Simulation summary

crystal & symmetry & theory & energy relative to the P42/mnm structure [meV/atom] \\
\hline
rocksalt magnesium monosulfide & Fm$\bar{3}$m & r2SCAN+D3(BJ) & -95.53 \\